* decomposition of surface-bound BF₂ to surface-bound BF and fluorine adatom on Pt(111): rev-vdW-DF2 (remark: this method missed its lab check) activation barrier from the adsorbed reactant 1.36 eV